Simulation summary

crystal & space group & system & functional & remark & result \\
\hline
zinc-blende SiGe & F-43m & B on Ge's site next to a vacancy of Si, an ordered alloy, charge -1, C3v symmetry, local vibrational mode: the 2nd highest of 3, in a phonon gap & RPBE at r2SCAN's lattice & its lab check passed, but had no case like this; the ground state's spin is unsure; another spin is lower in r2SCAN & harmonic wavenumber for a supercell of 64 lattice sites with single-k-point sampling 277 cm^-1 \\
bixbyite indium oxide & Ia-3 & mercury incorporated on the indium sublattice (Hg_In), charge 0, spin 1/2, on the In site with 6 O at a mean 2.19 Å, about C2 symmetry, nucleus: O with 3 In at 2.17 to 2.22 Å and 1 Hg at 2.25 Å, 2.81 Å from the atom with the most spin, mean of 2 alike & PBEsol on HSE06 geometries & - & isotropic ¹⁷O hyperfine constant A_iso -22.1 MHz; axial component of the ¹⁷O hyperfine tensor, (A∥ − A_iso)/2 -24.4 MHz; ¹⁷O quadrupolar coupling constant CQ -2.06 MHz; net unpaired spin inside the atomic Voronoi polyhedron 0.157 electrons \\
otherwise clean Si(001)-2×1, with its top layer of Ge & - & band of the bend of GeH bonded to Ge and two Si (2 modes per cell) at the reacting site after the step SiH2* → SiH* + H* (bridging neighbouring atoms of two dimers in one row (Ge and Ge)), 2.4 nm² cell & DFT-PBEsol & the product may have lower forms & harmonic vibrational frequency (intensity-weighted average) 538 cm^-1 \\
4H-silicon carbide & - & titanium in an interstitial position (Ti_i), 4H polytype, charge +4, atom: C with 4 Si at 1.94 to 2.11 Å and 1 Ti at 1.97 Å, 2.0 Å from the defect & HSE06 ΔSCF on r2SCAN geometries & such values missed their lab check & C 1s binding energy shift with respect to the corresponding site in the pristine bulk 2.83 eV; C 1s BE shift referenced to the mean over C sites in the pristine host 2.80 eV \\
reaction Al(EtCp)(CH3)* → Al(EtCp)* + CH3* on Al-terminated NiAl(100) & - & - & harmonic transition-state theory on rev-vdW-DF2 & this method missed its lab check on barriers; an adsorbate's ring lies on the surface, and has nearly left its metal & base-10 logarithm of the forward reaction rate constant in s⁻¹ at 200 °C 5.6; base-10 logarithm of the forward reaction rate constant in s⁻¹ at 300 °C 6.9; base-10 logarithm of the forward reaction rate constant in s⁻¹ at 400 °C 7.7; common logarithm of the rate constant of the back reaction in s⁻¹ per site, at 300 °C and unit coverages 3.7 \\
amorphous In-Zn oxide (In:Zn = 1:1) & - & O atom (bonded to 2 In and 2 Zn; 2.61 Å from the defect) at an O vacancy holding two H (charge 0; as two H on metals; the missing O was bonded to 3 In and 1 Zn; nearest metals Zn at 1.9 Å, In at 2.1 Å, In at 2.2 Å, In at 2.8 Å and In at 3.0 Å) & DFT (r2SCAN) & not checked against measurements; a learned potential made the glass; with the core hole its sign may differ & O 1s binding energy shift in the initial-state approximation, relative to the O mean in the pristine film -0.01 eV; O 1s binding energy shift without final-state effects, relative to the same atom in the absence of the defect -0.10 eV \\
an O vacancy with added H near the interface of monoclinic HfO2(001) on amorphous SiO2 & - & 0.8 Å into the monoclinic HfO2 from interface 2 & DFT (r2SCAN) & one site in one model; the defect moves or rebonds away from this site; not checked against measurements & binding energy (positive if bound) relative to interstitial H 4.7 Å into the monoclinic HfO2 (Fermi level at mid-gap of monoclinic HfO2) 0.44 eV \\
bimolecular oxidative-addition reaction between IrH(PF3)3(g) and N2H4(g) producing IrH(NH2)2(PF3)3(g) & - & - & ωB97X-D3(BJ) & a species has a lower, rearranged form; a species is a high-lying triplet, not what would really form & entropy of reaction at 298 K and 1 bar -132.5 J/(mol K); reaction zero-point energy change ΔE_ZPE -7.5 kJ/mol \\